{"compound": "orthorhombic RbCu2I2Br", "space_group": "Imm2, #44", "method": "r²SCAN+rVV10", "calculated band gap [eV]": 2.06}
{"compound": "Li2AuAlSb2", "space_group": "Pna21", "method": "HSE06", "calculated band gap [eV]": 0.74}
{"compound": "SiAsS", "space_group": "Pnma", "method": "HSE06", "calculated band gap [eV]": 1.42}
{"compound": "orthorhombic Sr18NiTi8O36", "space_group": "Fmmm, #69", "method": "HSE06", "calculated band gap [eV]": 2.79}
{"compound": "monoclinic Ca3Al2Ge3O12", "space_group": "C2, #5", "method": "G0W0 with spin-orbit coupling", "calculated band gap [eV]": 6.21, "expt.": "Ca3Al2Ge3O12 (garnet, Ia-3d): optical gap 6.0 eV (approximate, absorption edge near 210 nm, diffuse reflectance)"}
{"compound": "ScIn3S6", "space_group": "P-31c", "method": "r²SCAN", "calculated band gap [eV]": 2.74}
{"compound": "monoclinic HfB2O5", "space_group": "P2_1/c, #14", "method": "HSE06", "calculated band gap [eV]": 6.29}
{"compound": "orthorhombic ZnAl2SiN4", "space_group": "Pmn2_1, #31", "method": "DD-r²SCANH with spin-orbit coupling", "calculated band gap [eV]": 6.07}
{"compound": "tetragonal BeAlBS4", "space_group": "I-4, #82", "method": "DD-r²SCANH", "calculated band gap [eV]": 3.81}
{"compound": "triclinic GaZr2TaO8", "space_group": "P-1, #2", "method": "HSE06", "calculated band gap [eV]": 5.10}
{"compound": "Cu2HgSnSe4", "space_group": "P-421m", "method": "r²SCAN+rVV10", "remark": "without spin-orbit coupling", "calculated band gap [eV]": 0.00, "expt.": "Cu2HgSnSe4 (tetragonal, I-42m): band gap 0.17 eV"}
{"compound": "Ba11InSb2As7", "space_group": "Iba2", "method": "r²SCAN+rVV10", "calculated band gap [eV]": 1.18}